r2SCAN + harmonic transition-state theory predicts that a Si dangling bond backed by two O and one Si near the SiO2/Si(111) interface (1.4 Å into the amorphous SiO2 from interface 1, total charge +1, reaction: Si-H → bare Si + H in a nearby bond) (remark: one path at one site in one model; only H's modes are counted; no tunnelling; the same calculation in HSE06 missed its lab check) has a kinetic isotope effect on the reverse rate, hydrogen over deuterium (at 125 °C) of 2.5 and a kinetic isotope effect on the reverse rate, hydrogen over deuterium (at 400 °C) of 1.8.
harmonic transition-state theory on r2SCAN+rVV10//rev-vdW-DF2 predicts that the reaction MoCp(CO)2(NO)* → MoCp(CO)(NO)* + CO* on Mo(321) precovered with 6.6 CO per nm² (1.67 nm² cell) (remark: the same calculation in rev-vdW-DF2 missed its lab check on clean surfaces' barriers; the saddle has no imaginary mode on a rigid slab; may be too fast, as any rise to the separated fragments isn't counted) has a log10 of the forward rate constant in s⁻¹ (200 °C) of 8.1, a log10 of the forward rate constant in s⁻¹ (300 °C) of 9.0, a log10 of the forward rate constant in s⁻¹ (400 °C) of 9.6 and a log10 of the reaction probability per collision from the gas (300 °C, if the layer doesn't block it) of 0.0.
PBEsol on r2SCAN geometries gives one impact of a neutral 25 eV Ar atom on hydroxylated monoclinic HfO2(-111), with 2.3 terminal OH and 2.3 bridging OH per nm², after adding 6.1 HF per nm² (incident along the normal, aimed at a point 0.1 Å from the highest Hf atom, on a line that passes 1.56 Å from H 0.9 Å above the top and 1.62 Å from H 0.8 Å above the top, slab at 0 K) (remark: not checked against measurements; a longer run might end differently; one trajectory, not a mean) a lasting energy change (of the relaxed slab and whatever left it, at rest, over the untouched slab and the free projectile) of 4.08 eV.
r²SCAN gives W_{Sc} in bixbyite Sc2O3 (at the 8a Wyckoff position with 6 O nearest neighbours, average distance 2.12 Å) (remark: the spin is unsure) a unpaired electrons (charge -2) of 1.